Simulation summary

sudburyite (PdSb), Zn atom occupying a Pd lattice site (ZnPd), site fraction 1/16 | PET-MAD-S 1.6 (machine-learned potential) | substitutional energy: 0.85 eV
Al6PAs5 in P3m1, neutral P-on-As antisite (site 4 of 5), 36-atom cell | LDA | average nearest-neighbor outward relaxation at the defect site: -0.060 Å | largest displacement magnitude among host-lattice atoms: 0.064 Å
tin fluoride SnF2 in No. 92 | GGA-PBE | ⟨ε∞⟩: 3.211 | n∞ (orientational average): 1.792 | birefringence (ne − no): 0.008
intermetallic TaWMo2 in No. 35 | GGA-PBE | average DOS within approximately ±0.2 eV of the Fermi level: 0.444 states/eV per atom | mean Fermi speed: 6.853 10⁵ m/s | Voigt–Reuss–Hill shear modulus: 113.9 GPa | E_VRH: 297.4 GPa